Al4Ni (110) (I4/m, no. 87), 17.3 Å film
functional: GGA-PBE
work function: 4.30 eV

MnP-type nickel germanide (001), 5.7 Å film
functional: DFT-LDA
remark: doubtful: it includes the strain energy of another functional's geometry
surface energy: 1.84 J/m²

MnInO3 (P6_3/mmc, no. 194), neutral point defect V_O (4-fold site), 30-atom cell, from the pure elements
functional: GGA-PBEsol
remark: not the ground state
defect formation energy: 4.31 eV

BiNbLi2O6 (11-20) (R-3, no. 148), 5.3 Å film
functional: HSE06@PBE
calculated smallest direct gap: 2.557 eV